## trigonal Ni5Te8 (space group P-3m1), -0.8% equibiaxial strain in (11-20)
GGA-PBE results
density of states within about 0.4 eV of the Fermi level: 0.601 states/eV per atom
energy relative to the unstrained cell: 1.021 meV/atom
mean in-plane stress, positive in tension: -0.874 GPa

## orthorhombic WGeSi (space group Amm2), +2% uniaxial strain parallel to [010]
GGA-PBE results
remark: doubtful
density of states within about 0.4 eV of the Fermi level: 0.201 states/eV per atom

## monoclinic NiPt7Ge4Si4 (space group Pm), +1.5% equibiaxial strain in (001)
AM05 results
density of states within about 0.4 eV of the Fermi level: 0.284 states/eV per atom

## Ru3Cu2NiAl6 (space group Cmmm), -1.2% uniaxial strain along [010]
rev-vdW-DF2 results
density of states within about 0.4 eV of the Fermi level: 0.296 states/eV per atom

## trigonal Mo2TaN3 (space group P-3m1), +0.75% equibiaxial strain in (10-10)
GGA-PBEsol results
density of states within about 0.4 eV of the Fermi level: 0.421 states/eV per atom
energy relative to the unstrained cell: 2.492 meV/atom
mean in-plane stress, positive in tension: 5.284 GPa

## orthorhombic Hf3O8 (space group Cmmm)
GGA-PBE results
remark: doubtful
density of states within about 0.4 eV of the Fermi level: 1.145 states/eV per atom

## rhombohedral Au4MgS6 (space group R-3m)
PBE+rVV10L results
density of states within about 0.4 eV of the Fermi level: 0.424 states/eV per atom

## tetragonal FeBa2TeO6 (space group P4/mmm), ordering with P4/mmm symmetry, 33% of pairs unlike
GGA-PBEsol results
density of states within about 0.4 eV of the Fermi level: 0.245 states/eV per atom
spin polarisation near the Fermi level: -45.04 %
largest spin moment on one atom: 3.433 μB
energy relative to the Fm-3m order: 38.00 meV/atom

## rhombohedral Hf4CaO8 (space group R-3m)
GGA-PBEsol results
density of states within about 0.4 eV of the Fermi level: 0.296 states/eV per atom

## TiTa2Co9 (space group P4/mmm), at 5 GPa
LAK results
density of states within about 0.4 eV of the Fermi level: 0.730 states/eV per atom

## trigonal Mo2W2TaC5 (space group P3m1), ordering with P3m1 symmetry, 7% of pairs unlike
GGA-PBEsol results
density of states within about 0.4 eV of the Fermi level: 0.296 states/eV per atom

## orthorhombic WGe2SiO8 (space group Cmm2)
r²SCAN results
density of states within about 0.4 eV of the Fermi level: 0.201 states/eV per atom

## CrTiVN3 (space group P-3m1), on the lattice of CrTiNbN3
LAK results
density of states within about 0.4 eV of the Fermi level: 0.560 states/eV per atom
spin polarisation near the Fermi level: 46.85 %
largest spin moment on one atom: 2.743 μB

## monoclinic Al4Ga4N7As (space group Pm)
PBE+D3(BJ) results
density of states within about 0.4 eV of the Fermi level: 0.053 states/eV per atom

## monoclinic Al6Ni2VTi3 (space group P2/m)
GGA-PBE results
density of states within about 0.4 eV of the Fermi level: 0.678 states/eV per atom

## orthorhombic SnW2TaSe8 (space group Pmm2)
PBE+D3(BJ) results
density of states within about 0.4 eV of the Fermi level: 0.434 states/eV per atom